Computed values

## willemite (O4SiZn2), (21-31) surface plane, top layer Zn, then Zn and 3 O
r2SCAN meta-GGA results
outer atoms move out from slab middle (Zn): -1.51 Å

## Nb2FeB2 (P4/mbm), (100) surface, ending in half a plane of Fe over B
r2SCAN meta-GGA results
outer atoms move out from slab middle (Fe): -0.12 Å

## MnGe2F6 (P21/c), (10-1) surface, ending in F over F and F
r²SCAN+U results
outer atoms move out from slab middle (F): -0.45 Å

## β-CuI(10-10) slab (#164), top layer CuI, then CuI
r²SCAN+rVV10 results
outer atoms move out from slab middle (Cu): -1.23 Å
outer atoms move out from slab middle (I): 0.15 Å

## Se3Tl2(0 0 1) slab (#15), top layer half a plane of Se, then Se and Tl
r²SCAN+rVV10 results
outer atoms move out from slab middle (Se): -0.17 Å

## Ba2CrFO3(0 0 1) slab (#129), top layer F, then Ba
r²SCAN+U results
outer atoms move out from slab middle (F): -0.12 Å

## ClO8Si2Y3(1 0 0) slab (#62), top layer YO2, then 2 O
r2SCAN meta-GGA results
outer atoms move out from slab middle (O): -0.02 Å
outer atoms move out from slab middle (Y): -0.46 Å

## LaNb3O9(0 0 1) slab (#11), top layer 2 O, then La
r2SCAN meta-GGA results
outer atoms move out from slab middle (O): 0.02 Å

## N2OZr6(1 1 2) slab (#58), top layer Zr, then Zr and N
r2SCAN meta-GGA results
outer atoms move out from slab middle (Zr): -0.23 Å

## La6WO12 (R-3), (0001) surface, ending in 3 O over 3 O and 3 La
r2SCAN meta-GGA results
outer atoms move out from slab middle (O): -0.16 Å

## YPdSn (Pnma), (100) surface, ending in Y over PdSn
r2SCAN meta-GGA results
outer atoms move out from slab middle (Y): -0.35 Å

## B2MnO6Sn(01-12) slab (#148), top layer half a plane of B2O2, then 2 O
r²SCAN+U results
outer atoms move out from slab middle (O): -0.17 Å
outer atoms move out from slab middle (B): -0.58 Å

## BaO (P63/mmc), (11-20) surface, ending in BaO over BaO
r²SCAN+rVV10 results
outer atoms move out from slab middle (Ba): -0.01 Å
outer atoms move out from slab middle (O): -0.24 Å

## monoclinic CuMnO2(3 1 -1) slab, top layer CuMnO2, then CuMnO2
r²SCAN+U results
outer atoms move out from slab middle (O): -0.07 Å
outer atoms move out from slab middle (Cu): -0.23 Å
outer atoms move out from slab middle (Mn): -0.19 Å

## TaRuRhZn (F-43m), (100) surface, ending in half a plane of TaZn over RuRh
r2SCAN meta-GGA results
outer atoms move out from slab middle (Ta): -0.34 Å
outer atoms move out from slab middle (Zn): -0.02 Å

## Si4Zr5(1 0 0) slab (#92), top layer Si, then half a plane of Zr and Zr2Si
r2SCAN meta-GGA results
outer atoms move out from slab middle (Si): -0.03 Å

## Sr3SbP (Pnma), (001) surface, ending in 2 Sr over Sr
r²SCAN+rVV10 results
outer atoms move out from slab middle (Sr): -0.36 Å

## O4PdSe(1 1 -1) slab (#15), top layer O (out of SeO2), then SeO (out of SeO2) and O
r2SCAN meta-GGA results
outer atoms move out from slab middle (O): -0.88 Å

## CFMgO3Rb(10-10) slab (#189), top layer O, then Rb
r2SCAN meta-GGA results
outer atoms move out from slab middle (O): -0.10 Å

## Au2F8Mg(0 0 1) slab (#14), top layer F, then F and Au
r2SCAN meta-GGA results
outer atoms move out from slab middle (F): -0.82 Å

## CaNNiSi(1 0 1) slab (#129), top layer Ca, then Ni
r2SCAN meta-GGA results
outer atoms move out from slab middle (Ca): -0.24 Å

## Ca7NbSi4O17F (Pc), (010) surface, ending in half a plane of O over O, 2 O (out of 3 O), half a plane of O and Si
r2SCAN meta-GGA results
outer atoms move out from slab middle (O): -0.39 Å

## CaInPd(0 0 1) slab (#62), top layer Ca, then Pd
r2SCAN meta-GGA results
outer atoms move out from slab middle (Ca): -0.07 Å

## Cu2C5NH4SCl(0 1 0) slab (#7), top layer Cl, then Cu and Cu
r2SCAN meta-GGA results
outer atoms move out from slab middle (Cl): 0.28 Å